Calculated properties

With DFT-r2SCAN, we obtain for neutral Al on the Pd site in BaSrPdAl (space group #160) (28-site supercell) a DOS within ~0.4 eV of EF of 0.852 states/eV per atom.
Calculations on ordered In2Si0.25Ge0.75O (space group #5) with DFT-PBEsol (remark: doubtful: the average over energy may be far from the value at the Fermi level itself, and can even change the other way) yield a DOS within ~0.4 eV of EF of 0.146 states/eV per atom.
With DFT-r2SCAN, we obtain for substitutional B on the C site (next to 3 Si and 1 Ti) in NbTi2Si2C5 (space group #156) (1/15 substitution) a DOS within ~0.4 eV of EF of 0.267 states/eV per atom.
With DFT-r2SCAN, we obtain for Ba3CaRh2O9 (space group #164) a DOS within ~0.4 eV of EF of 0.306 states/eV per atom, a spin polarisation in the vicinity of the Fermi level of -84.10 % and a maximum local spin moment of 0.985 Bohr magnetons.
Calculations on a neutral vacancy on the Ca sublattice in CaMnAsH (space group #129) (32-site supercell) with DFT-r2SCAN yield a DOS within ~0.4 eV of EF of 0.401 states/eV per atom, a spin polarisation in the vicinity of the Fermi level of -4.52 %, a total spin moment ms of the cell of 33.58 Bohr magnetons and a maximum local spin moment of 4.109 Bohr magnetons.
With DFT-PBEsol, we obtain for Zr substituting for V (site 1 of 2) in V5MoSi2 (space group P-4m2) (1 in 20) a DOS within ~0.4 eV of EF of 1.076 states/eV per atom.
With DFT-PBEsol, we obtain for Cu substituting for Co (next to 4 B, 2 Co and 9 Fe) in Fe3Co4NiB4 (space group Amm2) (1 in 12) a DOS within ~0.4 eV of EF of 0.926 states/eV per atom, a spin polarisation in the vicinity of the Fermi level of -32.86 %, a total spin moment ms of the cell of 25.1 Bohr magnetons and a maximum local spin moment of 1.845 Bohr magnetons.
With rev-vdW-DF2, we obtain for substitutional Li on the Nb site in A15 Nb3Te (1/24 substitution) a DOS within ~0.4 eV of EF of 0.568 states/eV per atom.